First-principles data

crystal; system; method; remark; σm at 100 eV [Å²]; σm at 300 eV [Å²]; σm at 1000 eV [Å²]; σm at 3000 eV [Å²]
an isolated pair of neutral Be and S atoms; lowest electronic state found, classical scattering by the repulsive part of the potential, by centre-of-mass energy; scalar-relativistic Hartree-Fock; not checked against measurements; 1.71; 0.799; 0.313; 0.104
pair of neutral P and Br atoms in vacuum; lowest-lying state found, classical elastic scattering, repulsive part of the interaction, vs. relative kinetic energy; scalar-relativistic Hartree-Fock; not checked against measurements; 3.82; 2.16; 1.05; 0.492
pair of neutral Ar and Y atoms in vacuum; lowest-lying state found, classical elastic scattering, repulsive part of the interaction, vs. relative kinetic energy; scalar-relativistic PBE0; not checked against measurements; 4.38; 2.53; 1.22; 0.584
an isolated pair of neutral Ba and Au atoms; lowest electronic state found, classical scattering by the repulsive part of the potential, by centre-of-mass energy; scalar-relativistic Hartree-Fock; not checked against measurements; 5.93; 3.93; 2.32; 1.30
pair of neutral Ge and Bi atoms in vacuum; lowest-lying state found, classical elastic scattering, repulsive part of the interaction, vs. relative kinetic energy; scalar-relativistic ωB97M-V; not checked against measurements; 4.99; 3.25; 1.86; 1.02
pair of neutral Ni and Xe atoms in vacuum; lowest-lying state found, classical elastic scattering, repulsive part of the interaction, vs. relative kinetic energy; scalar-relativistic ωB97M-V; not checked against measurements; 4.32; 2.79; 1.56; 0.824
pair of neutral Fe and Sr atoms in vacuum; lowest-lying state found, classical elastic scattering, repulsive part of the interaction, vs. relative kinetic energy; scalar-relativistic MP2; "not checked against measurements; less sure, as one determinant describes the pair poorly; far from CCSD(T), as second order isn't enough"; 3.59; 2.35; 1.33; 0.677
pair of neutral Li and Ar atoms in vacuum; lowest-lying state found, classical elastic scattering, repulsive part of the interaction, vs. relative kinetic energy; scalar-relativistic CCSD(T); not checked against measurements; 1.68; 0.737; 0.274; 0.0871